NaGaW2O8 (space group P-3m1, #164) by HSE06 hybrid DFT → volume 14.9 Å³ per atom